| Crystal | Symmetry | Case | Functional | Remark | Result |
|---|---|---|---|---|---|
| amorphous Nb2O5 with one added Ir atom | - | charge state -1, EF at midgap, averaged over the lowest-energy site of each cell | PBEsol on r2SCAN geometries | not checked against measurements; a learned potential made the glass; the glass settled further in some cells | formation energy in the Ir-rich limit (bulk Ir reference) 3.79 eV; insertion energy relative to an isolated Ir atom -4.58 eV |
| MoSi2 | No. 139 | Zr substitutional on Mo (Zr_Mo), element-rich limits at μi = μi(pure element) or where a vacancy formation energy reaches zero, other compounds neglected | RPBE on r2SCAN geometries | not checked against measurements; may not be converged with the cell's size | dissolution energy of Zr from bulk Zr (Mo-rich) 1.06 eV; dissolution energy of Zr from bulk Zr (Si-rich) -0.33 eV |
| Nb2N | No. 162 | Ir substitutional on N (Ir_N), most stable of the symmetry-inequivalent sites, chemical-potential limits from the pure elements or the onset of spontaneous vacancies, other compounds neglected | RPBE on r2SCAN geometries | not checked against measurements | dissolution energy of Ir from bulk Ir (Nb-rich) 3.45 eV; dissolution energy of Ir from bulk Ir (N-rich) 5.89 eV |
| PtAl2 | No. 225 | Br interstitial defect (Br_i), energetically most favorable site, Br from gaseous Br2 dislodges Pt and takes its place, 8 Al and 1 Pt around Br, host Pt moved off regular sites | r²SCAN | not checked against measurements; the lowest interstitial has a host atom off its site, which may take a high barrier to reach; in the undisturbed crystal it would dissolve less, bind to vacancies much more strongly and perhaps move faster | solution energy without ZPE correction 1.10 eV; ZPE-corrected solution energy 1.11 eV |